Calculated properties

crystal	space group	system	theory	remark	formation energy [eV]
Zr$_{5}$AgIn$_{3}$	P6$_{3}$/mcm	neutral antisite In on the Ag sublattice, 36-atom cell, μ$_{i}$ = μ$_{i}$(pure element)	r2SCAN meta-GGA	-	-0.79
Si$_{8}$C$_{7}$Ge	Pmm2	neutral C vacancy (site 3 of 5), 32-atom cell, μ$_{i}$ = μ$_{i}$(pure element)	r2SCAN meta-GGA	doubtful	2.37
CsRbNa$_{2}$S$_{2}$	P4mm	neutral S vacancy (site 1 of 2), 48-atom cell, μ$_{i}$ = μ$_{i}$(pure element)	DFT (PBEsol)	-	4.05
ZrRu$_{2}$Sn	Fm$\bar{3}$m	neutral antisite Ru on the Sn sublattice, 32-atom cell, μ$_{i}$ = μ$_{i}$(pure element)	vdW-DF3-opt2	doubtful: it includes the strain energy of another functional's geometry	3.09
Ga$_{2}$Al$_{2}$P$_{3}$As	P3m1	neutral Al vacancy (next to 4 P), 32-atom cell, μ$_{i}$ = μ$_{i}$(pure element)	HSE06 hybrid DFT	doubtful: it includes the strain energy of another functional's geometry	5.56
LaAuCu$_{4}$	F$\bar{4}$3m	neutral antisite Cu on the Au sublattice, 24-atom cell, μ$_{i}$ = μ$_{i}$(pure element)	r2SCAN meta-GGA	-	1.08
Ga3Al2P4Sb	Imm2	neutral Ga-on-Al antisite (next to 2 P and 2 Sb), 50-atom cell, from the pure elements	r2SCAN meta-GGA	-	0.24
InGa$_{5}$P$_{6}$	R3	neutral P vacancy (site 1 of 4), 24-atom cell, μ$_{i}$ = μ$_{i}$(pure element)	HSE06 hybrid DFT	doubtful: it includes the strain energy of another functional's geometry	3.28
TaMo4Si3	C2/c	neutral Mo-on-Si antisite (next to 8 Mo and 2 Si), 32-atom cell, from the pure elements	r2SCAN meta-GGA	-	2.84
ScTiIrCo	F$\bar{4}$3m	neutral antisite Sc on the Ir sublattice, 32-atom cell, μ$_{i}$ = μ$_{i}$(pure element)	DFT (PBEsol)	-	3.15
Hf3Cu4Si4	C2/m	neutral Si vacancy (9-fold site), 33-atom cell, from the pure elements	r2SCAN meta-GGA	-	2.47
BiSbSTe$_{2}$	P1	neutral Sb vacancy (3-fold site), 30-atom cell, μ$_{i}$ = μ$_{i}$(pure element)	rev-vdW-DF2	-	1.68
AsP5	-	neutral P vacancy (site 4 of 5) in a sheet, 30-atom cell, As-rich	DFT (PBEsol)	-	1.76
PtNi3	I4/mmm	neutral Pt vacancy, 32-atom cell, Ni-rich	r2SCAN+rVV10	doubtful: it includes the strain energy of another functional's geometry	2.00
Sc$_{4}$IrCu$_{2}$Zn	R$\bar{3}$m	neutral Sc vacancy (14-fold site), 32-atom cell, μ$_{i}$ = μ$_{i}$(pure element)	BEEF-vdW	doubtful: it includes the strain energy of another functional's geometry	2.50
In$_{6}$GaNAs$_{6}$	Cm	neutral As vacancy (site 3 of 6), 42-atom cell, μ$_{i}$ = μ$_{i}$(pure element)	DFT (PBEsol)	doubtful	1.94
La$_{3}$Pd	Cmcm	neutral Pd vacancy, supercell of 24 atoms, under palladium-rich conditions	OFR2	doubtful: it includes the strain energy of another functional's geometry	2.02
Ga$_{6}$NPAs$_{4}$	Cm	neutral As vacancy (site 2 of 4), 36-atom cell, μ$_{i}$ = μ$_{i}$(pure element)	DFT (PBEsol)	-	2.25
Ca$_{6}$AuAg	I4/mmm	neutral Ca vacancy (13-fold site), 32-atom cell, μ$_{i}$ = μ$_{i}$(pure element)	PET-OMAD-S (machine-learned potential)	-	1.32
SnGe$_{4}$SSe$_{4}$	Cm	neutral Se vacancy (site 4 of 4), 30-atom cell, μ$_{i}$ = μ$_{i}$(pure element)	r2SCAN meta-GGA	doubtful: it relaxed to a cell whose proportions differ from the given one's by over 8%	1.92
ScHf2ZrN4	P2/m	neutral N vacancy (next to 3 Hf, 1 Sc and 2 Zr), 32-atom cell, from the pure elements	DFT (PBEsol)	-	3.61
La$_{2}$PdZnO$_{6}$	R$\bar{3}$	neutral antisite Pd on the La sublattice, 30-atom cell, μ$_{i}$ = μ$_{i}$(pure element)	HSE06 hybrid DFT	-	10.17
W$_{3}$MoRu$_{12}$	Pmm2	neutral antisite Ru on the W sublattice (site 1 of 3), 32-atom cell, μ$_{i}$ = μ$_{i}$(pure element)	optPBE-vdW	doubtful: it includes the strain energy of another functional's geometry	-0.04
Ga$_{6}$AlAs$_{7}$	R3	neutral antisite Ga on the As sublattice (site 3 of 3), 42-atom cell, μ$_{i}$ = μ$_{i}$(pure element)	r2SCAN+rVV10	doubtful: it includes the strain energy of another functional's geometry	2.54
Cd$_{3}$Zn$_{5}$Te$_{8}$	Pmm2	neutral Te vacancy (site 5 of 6), 32-atom cell, μ$_{i}$ = μ$_{i}$(pure element)	PET-OMat-S (machine-learned potential)	-	2.44
Ga2Al5As7	Imm2	neutral O interstitial, 28-atom cell, from the pure elements	DFT-LDA	doubtful: it includes the strain energy of another functional's geometry	-2.12
CrCo$_{7}$	Fm$\bar{3}$m	neutral antisite Cr on the Co sublattice (next to 10 Co and 2 Cr), supercell of 32 atoms, under chromium-rich conditions	PET-OMat-S (machine-learned potential)	-	0.42
Ga$_{5}$Al$_{2}$P$_{7}$	R3m	neutral Li interstitial defect, 42-atom cell, μ$_{i}$ = μ$_{i}$(pure element)	PET-OMat-S (machine-learned potential)	-	-0.12
Ge5Si9C2	Pmm2	neutral Ge vacancy (next to 2 C and 2 Si), 32-atom cell, from the pure elements	r2SCAN+SOC	doubtful: it includes the strain energy of another functional's geometry	2.72
ZrSn$_{2}$SSe$_{5}$	Cm	neutral antisite S on the Sn sublattice (next to 2 S and 4 Se), 27-atom cell, μ$_{i}$ = μ$_{i}$(pure element)	SG4	doubtful: it includes the strain energy of another functional's geometry	2.28
RuIr$_{6}$Ni	P4/mmm	neutral antisite Ru on the Ni sublattice, 32-atom cell, μ$_{i}$ = μ$_{i}$(pure element)	PET-OMat-S (machine-learned potential)	-	-0.34
Ta$_{4}$WTe$_{10}$	Cm	neutral Te vacancy (site 2 of 10), 45-atom cell, μ$_{i}$ = μ$_{i}$(pure element)	MACE-MPA-0 (machine-learned potential)	doubtful: it includes the strain energy of another functional's geometry	1.55